| Compound | System | Theory | Remark | Result |
|---|---|---|---|---|
| a 3-atom Al cluster on α-cristobalite SiO2(101) with 4.9 F per nm² | lowest form found, unreacted with the surface | rev-vdW-DF2 | the same calculation in r2SCAN+rVV10 missed its lab check; rests on an intact structure that is metastable against reacting with the surface | binding energy per atom against isolated adatoms (positive if bound) 1.14 eV; energy to detach one atom as an isolated adatom 2.08 eV; energy per atom relative to the bulk metal 1.96 eV; binding energy per atom against free atoms (positive if bound) 1.38 eV |
| underdense amorphous InGaZnO4 of density 5.53 g/cm³ | O atom (bonded to 2 Ga and 1 Zn at 1.82 to 1.96 Å), defect-free, quenched sample 5 | r²SCAN | such values missed their lab check; a learned potential made the glass | quadrupole coupling C_Q of ¹⁷O 5.14 MHz; field-gradient asymmetry η 0.60 |
| decomposition of *RuH2(PF3)4 to *RuH2(PF3)3 and *PF3 on CO-modified Ru(0001) (CO coverage 5.7 nm⁻²) | 1.59 nm² cell | rev-vdW-DF2 | this method missed its lab check on clean surfaces' barriers; it may split as it lands; further bonds break past the saddle | activation barrier from the adsorbed reactant 0.07 eV |
| bare (-111) surface of monoclinic HfO2 | band of the symmetric C-H stretch of CH3 bonded to Si (3 modes per cell) at the reacting site after the step SiMe3(NMe2) → SiMe3* + NMe2*, 1.3 nm² cell | r²SCAN+rVV10 | not checked against measurements; the product may have lower forms | infrared intensity (per cell, field normal to the surface) 2.1 km/mol |